First-principles data

According to r²SCAN, the (10-17) surface of Ni3Si4 (R-3m) (no spin) has an E$_{surf}$ of 1.49 J m⁻².
According to r²SCAN, the (210) surface of GaAlN2 (Pna21) has an E$_{surf}$ of 2.20 J m⁻².
At the r2SCAN+rVV10 level, the MnMgTe$_{2}$ (201) surface (P$\bar{4}$m2) shows an E$_{surf}$ of 0.61 J m⁻².
According to r2SCAN+U, the Ni$_{2}$CrO$_{5}$B (101) surface (Pbam) (remark: may be polar) has an E$_{surf}$ of 1.55 J m⁻².
At the r²SCAN level, the GaCoGe (20$\bar{1}$) surface (P2$_{1}$/m) (spin polarisation off) shows an E$_{surf}$ of 1.07 J m⁻².
According to r²SCAN, the (20-21) surface of ScPtCd (P-62m) has an E$_{surf}$ of 1.17 J m⁻².
At the r²SCAN level, the Ga$_{2}$PdLu (170) surface (Cmcm) shows an E$_{surf}$ of 1.47 J m⁻².
According to r²SCAN, the Pt$_{6}$Mn$_{2}$B (211) surface (Fm$\bar{3}$m) has an E$_{surf}$ of 1.91 J m⁻².